Simulation summary

Calculations on Mg-decorated Σ27 (115)[1-10] STGB in face-centered cubic Cu (GB solute coverage = 1.0 atoms nm⁻²) with PBEsol (remark: the same calculation in r2SCAN missed its lab check; may depend on the cell's size) yield a solute segregation energy from its most stable site in bulk Cu to the most favourable segregation site (negative for exothermic segregation) of -0.52 eV.